Calculated properties

At the MS2 level, trigonal InGa$_5$As$_6$ [P31m, no. 157] (remark: doubtful: it includes the strain energy of another functional's geometry) shows an E$_{mix}$ (ref. InAs and GaAs, both P63mc) of 5.813 meV per atom.